[PBEsol] GaBSb2 (11-20) (R3m), 8.0 Å thick layer: electron affinity = 4.4 eV